Computed values

1. LiSnF5 in C2/c: derived from the RPA on formation and cohesion (on r2SCAN's orbitals) E_form(RPA) normalised by the number of F atoms -3.86 eV
2. PbZnF6 in R-3: derived from the RPA on formation and cohesion (on r2SCAN's orbitals) E_form(RPA) normalised by the number of F atoms -2.87 eV
3. InSnF3 in Cm: derived from the RPA on formation and cohesion (on r2SCAN's orbitals) E_form(RPA) normalised by the number of F atoms -3.42 eV
4. NaIrF6 in R-3: derived from the RPA on formation and cohesion (on r2SCAN's orbitals) E_form(RPA) normalised by the number of F atoms -2.46 eV
5. Li2IrF6 in P-31m: derived from the RPA on formation and cohesion (on r2SCAN's orbitals) E_form(RPA) normalised by the number of F atoms -3.36 eV
6. NaIrF5 in C2/c: derived from the RPA on formation and cohesion (on r2SCAN's orbitals) E_form(RPA) normalised by the number of F atoms -2.64 eV
7. PbMoF6 in P-1: derived from the RPA on formation and cohesion (on r2SCAN's orbitals) E_form(RPA) normalised by the number of F atoms -3.26 eV